Simulation summary

compound  symmetry  theory  maximum local spin magnetic moment μ_spin within a sphere [μ_B]
tetragonal MgNi₂Pt₉  #123  DFT-r2SCAN  1.03